DFT results

Pb3Zn2S2Te3 (space group Cm, no. 8), (010) surface plane, 4.1 Å thick layer by HISS+SOC → calculated Eg 1.88 eV
Na2FeSe2 (space group Ibam) by HSE (remark: not the ground state) → calculated largest spacing between adjacent energy levels near the Fermi level 1.843 eV, calculated HOMO-LUMO energy gap ΔEHL 1.843 eV, maximum local spin moment 3.521 Bohr magnetons
Zr5Fe4Co (space group P4/mmm), (110) surface, 8.8 Å film by HSE (remark: doubtful) → E_vac − EF 4.10 eV
Ti3Ir4In (space group P4/mmm, no. 123), indium-site germanium, 1 out of 4 by MS-PBEl (remark: doubtful: it includes the strain energy of another functional's geometry) → ΔE_sub -0.43 eV
Ti6CN2O3 (space group P-1), neutral C-on-N antisite, 36-atom cell by GGA-PBEsol (remark: doubtful: it relaxed to a cell whose proportions differ from the given one's by over 8%) → D(E) averaged from about 0.4 eV below to about 0.4 eV above EF 0.402 states/eV per atom
AsSeCl (space group P21/m), sheet, 1 layer by HSE06+D3 → CBM depth below vacuum 4.66 eV
CsYMnBr6 (space group P312, no. 149), (11-20) surface plane, 10.5 Å thick layer by LDA → maximum local spin moment 4.320 Bohr magnetons
Mn2B (space group I4/mcm, no. 140), (100) surface plane, 10.0 Å thick layer by GGA-PBEsol (remark: doubtful) → net spin moment 0.36 μB per atom